DFT results

| compound | space group | case | method | remark | isotropic ¹²¹Sb hyperfine coupling a [MHz] | axial ¹²¹Sb hyperfine coupling b (A∥ = a + 2b) [MHz] |
|---|---|---|---|---|---|---|
| diamond cubic Si | Fd-3m | Sb-vacancy complex (Sb_Si–V_Si), charge 0, spin 1/2, about Cs symmetry, nucleus: Sb with 3 Si at 2.57 to 2.59 Å, part of the defect, 3.58 Å from the atom with the most spin | PBEsol on HSE06 geometries | the ground state is unsure; the isotropic part lacks core polarization; in a test radical the isotropic part was over 25% off the all-electron value | 354 | -4.19 |